Ti<sub>2</sub>Al<sub>5</sub> (space group C2/m, no. 12), (100) face, 17.0 Å thick layer / LDA / density of states within about 0.2 eV of the Fermi level: 0.766 states/eV per atom
Sc2Ru3Al (space group Cmmm), (100) surface, 10.8 Å film / WC / density of states within about 0.2 eV of the Fermi level: 0.981 states/eV per atom
YNiGe<sub>2</sub> (space group Cmcm, no. 63), (100) face, 4.0 Å thick layer / HSE03 / density of states within about 0.2 eV of the Fermi level: 0.534 states/eV per atom
Co2PtNi4 (space group Imm2) / GGA-PBEsol / density of states within about 0.2 eV of the Fermi level: 1.161 states/eV per atom / spin polarisation near the Fermi level: -70.31 % / largest spin moment on one atom: 1.791 μB
NbIr3 (space group Pm-3m), (311) surface, 7.0 Å film / HSE06 / density of states within about 0.2 eV of the Fermi level: 0.645 states/eV per atom
Rb<sub>3</sub>As<sub>2</sub> (space group C2/c, no. 15) / r²SCAN / density of states within about 0.2 eV of the Fermi level: 1.116 states/eV per atom
MoReS3Se (space group P2/m), sheet, 2 layers / LDA / density of states within about 0.2 eV of the Fermi level: 0.514 states/eV per atom
TiNi<sub>2</sub>Sn (space group Fm-3m, no. 225), (110) face, 6.4 Å thick layer / r²SCAN / density of states within about 0.2 eV of the Fermi level: 0.904 states/eV per atom
RuIr (space group P-6m2, no. 187), (11-20) face, 4.1 Å thick layer / r2SCAN+SOC / density of states within about 0.2 eV of the Fermi level: 1.548 states/eV per atom
WSnS<sub>2</sub>Se<sub>2</sub> (space group Cm, no. 8), two-dimensional crystal, 2L / rVV10 / density of states within about 0.2 eV of the Fermi level: 0.324 states/eV per atom
Sc<sub>5</sub>HfN<sub>6</sub> (space group C2/m, no. 12), (010) face, 9.5 Å thick layer / HSE06 / density of states within about 0.2 eV of the Fermi level: 0.188 states/eV per atom
ScHfTe<sub>4</sub> (space group P2/m, no. 10) / LDA / density of states within about 0.2 eV of the Fermi level: 0.368 states/eV per atom
Ca<sub>2</sub>IrZn<sub>6</sub> (space group P-3m1, no. 164) / optPBE-vdW (remark: doubtful) / density of states within about 0.2 eV of the Fermi level: 0.338 states/eV per atom
NbNi3 (space group P63/mmc), (0001) surface, 6.4 Å film / HSE03 / density of states within about 0.2 eV of the Fermi level: 0.640 states/eV per atom
HfNiAuAl (space group P-3m1, no. 164), (10-10) face, 7.3 Å thick layer / r²SCAN / density of states within about 0.2 eV of the Fermi level: 0.626 states/eV per atom
MgLaPt (space group P4/nmm, no. 129), (100) face, 8.4 Å thick layer / r²SCAN / density of states within about 0.2 eV of the Fermi level: 0.694 states/eV per atom
NbMo<sub>2</sub>Pt (space group Ama2, no. 40) / r²SCAN / density of states within about 0.2 eV of the Fermi level: 1.090 states/eV per atom
Sc<sub>5</sub>Co<sub>4</sub>Cu (space group P4/mmm, no. 123) / HSE12s / density of states within about 0.2 eV of the Fermi level: 0.247 states/eV per atom
Ti<sub>2</sub>TaZn<sub>6</sub> (space group P6/mmm, no. 191), (10-10) face, 12.6 Å thick layer / GGA-PBEsol / density of states within about 0.2 eV of the Fermi level: 0.961 states/eV per atom
Ni<sub>3</sub>Si<sub>4</sub> (space group C2/m, no. 12), (010) face, 3.6 Å thick layer / HSE06 / density of states within about 0.2 eV of the Fermi level: 0.262 states/eV per atom
ScRhPtIn (space group I-4m2, no. 119), (100) face, 6.4 Å thick layer / HSE06 / density of states within about 0.2 eV of the Fermi level: 0.378 states/eV per atom
(11-20) BaPdSbO6 surface (space group P312), thickness t = 7.9 Å / HSE06 / density of states within about 0.2 eV of the Fermi level: 0.400 states/eV per atom
Zr<sub>3</sub>NbPd<sub>2</sub> (space group P4/mmm, no. 123), (110) face, 9.5 Å thick layer / GGA-PBEsol / density of states within about 0.2 eV of the Fermi level: 1.355 states/eV per atom
Pt<sub>3</sub>Au<sub>2</sub>, (0001)-oriented slab, around 12 Å thick, {111} surface in the parent cubic setting, substitutional Pd on the outermost Pt sites / HSE06 / density of states within about 0.2 eV of the Fermi level: 0.418 states/eV per atom